How well do first-principles methods describe Ce (Fm-3m)?

### Lattice constant a
| source | value | notes |
|---|---|---|
| DFT (PBEsol) | 4.567 Å | calculated |
| lab | 4.82 Å | dense fcc (low-temperature), below 100 K |